Computed values

Sc5SiS4 [I4/m] was studied in PBEsol, where its bulk modulus equals 102 GPa.
tetragonal Ta3W4Mo [P4/mmm] was studied in PBEsol, where its bulk modulus equals 274 GPa.
CaLa4N4 [I4/m] was studied in PBEsol, where its bulk modulus equals 76 GPa.
Within EAM (force field), tetragonal CoNi2Cu [P4/mmm] is found to have a bulk modulus of 161 GPa.
Rb3K3Cd6As5P [P31m] was studied in PET-OMat-S (machine-learned potential), where its bulk modulus equals 25 GPa.
HfZr3Al2 [P-3m1] was studied in PET-OMAD-S (machine-learned potential), where its bulk modulus equals 101 GPa.
rhombohedral In4AlN3P2 [R3m] was studied in PET-OMat-S (machine-learned potential), where its bulk modulus equals 88 GPa.
Within PET-OMat-S (machine-learned potential), cubic AlS [Fm-3m] is found to have a bulk modulus of 89 GPa.
Within PET-MAD-S 1.6 (machine-learned potential), orthorhombic La3SnSb2 [Immm] is found to have a bulk modulus of 45 GPa.
FePt2Ni6 [C2/m] was studied in PBEsol, where its bulk modulus equals 236 GPa.
tetragonal Rb4KI5 [I4/mmm] was studied in MACE-MPA-0 (machine-learned potential), where its bulk modulus equals 9 GPa.
Within PBEsol, CuSiF6 [P-1] is found to have a bulk modulus of 36 GPa.
monoclinic FrAgSnCl2F4 [C2] was studied in PBEsol, where its bulk modulus equals 15 GPa.
cubic Co6BSn2 [Fm-3m] was studied in MACE-MPA-0 (machine-learned potential), where its bulk modulus equals 175 GPa.
orthorhombic ScCuGa2 [Cmcm] was studied in PET-OMAD-S (machine-learned potential), where its bulk modulus equals 96 GPa.
tetragonal Co4Pt5Ni4 [I4/m] was studied in EAM (force field), where its bulk modulus equals 202 GPa.